First-principles data

* cubic SiC (F4̄3m, no. 216), chromium on the silicon sublattice at the Si-core Lomer dislocation, Burgers vector 1/2⟨110⟩, line along ⟨110⟩, glide plane (001), core structure: 5/7 ring, one defect per 12.3 Å of line: r²SCAN (remark: this method missed its lab check in Si; the crystal between the cell's cores is strongly sheared) binding energy to the dislocation in charge state 0 (positive = attractive) 0.72 eV
* cubic Si (Fd3̄m, no. 227), Be_Si at the extrinsic Frank partial, Burgers vector 1/3⟨111⟩, line along ⟨110⟩, fault plane (111), core structure: 5/7 ring, with every atom fourfold, one defect per 15.4 Å of line: r²SCAN (remark: this method missed its lab check) binding energy to the dislocation (positive = attractive) at a Fermi level 0.16 eV above the VBM 1.51 eV, binding energy to the dislocation (positive = attractive) at a Fermi level 0.42 eV above the VBM 1.12 eV
* cubic GaAs (F4̄3m, no. 216), interstitial nickel at the 90° Shockley partial with an gallium core, Burgers vector 1/6⟨112⟩, line along ⟨110⟩, glide plane (111), core structure: glide set, with the double-period reconstruction, one defect per 16.0 Å of line: r²SCAN (remark: this method missed its lab check in Si; includes the potential of a charged line, which depends on the cell) Eb to the dislocation (Eb > 0 attractive), EF at midgap, q_core = +1, q_bulk = 0 0.91 eV, binding energy to the dislocation in charge state +1 (positive = attractive) 1.22 eV